DFT results

Calculations on K2PdHg2Cl8 in C2/m, #12 with DFT-r2SCAN yield a calculated band gap of 1.91 eV. Calculations on Ga3SbAs4 in P3m1, #156 with MACE-MPA-0 (machine-learned potential) (remark: without LO-TO splitting) yield a top optical phonon of 244 cm-1.